Simulation summary

reaction SiH<sub>3</sub>SiH<sub>2</sub>SiH<sub>2</sub>* → SiH<sub>2</sub>SiH<sub>2</sub>* + SiH<sub>3</sub>* on Si-terminated MnP-type RhSi(011) (axes b < a < c) | RPBE//rev-vdW-DF2 (remark: not checked against measurements) | ΔE<sub>r</sub> (each adsorbed species calculated separately) -0.84 eV
amorphous Si3N4 with 4.3 NH2 and 4.3 NH per nm², reaction N-[C2H6ClSi]* + Ru(EtCp)2 → N-Ru(EtCp)* + [C2H6ClSi]EtCp (Ru(EtCp)2 = bis(ethylcyclopentadienyl)ruthenium) at a full inhibitor layer of dichlorodimethylsilane (bound by SiMe2Cl2 + H* → SiC2H6Cl* + HCl; 2.6 per nm²), less one molecule per cell,, 1.16 nm² cell, gas at 10 Pa | transition-state theory on r²SCAN+rVV10 (remark: not checked against measurements; from a constrained structure, not a true saddle; its edge-sharing tetrahedra may be unusually reactive; one patch of a glass that a learned potential made; the slab has a lower form; with estimated vibrations) | base-10 logarithm of the Arrhenius A factor for reaction from the adsorbed precursor state in s⁻¹ at 250 °C 12.9 | log10 of the rate constant from the adsorbed state in s⁻¹ at 250 °C -44.4
the reaction SiH4* → SiH3* + H* on Ru(0001) precovered with 11.8 Si per nm², 1.02 nm² cell | harmonic transition-state theory on r²SCAN+rVV10//rev-vdW-DF2 (remark: the same calculation in rev-vdW-DF2 missed its lab check on clean surfaces' barriers; an adsorbed state may be short-lived; the layer has a lower arrangement that the search missed) | log10(k<sub>f</sub>/s⁻¹) at 200 °C 10.5 | log10(k<sub>f</sub>/s⁻¹) at 300 °C 10.6 | log10(k<sub>f</sub>/s⁻¹) at 400 °C 10.8
TiSi2 (Fddd), (101) surface, C54 structure, axes b < a < c, 17.8 Å slab, relaxed in the 1×1 cell, cut between atomic planes 1.03 Å apart, with Si outermost on both sides, for the Ti atom 1.25 Å below the outermost atom | DFT-r2SCAN | outward displacement from the ideal bulk position 0.02 Å | in-plane displacement from the bulk position 0.07 Å | Bader charge 1.22 e | nearest Ti–Si separation 2.559 Å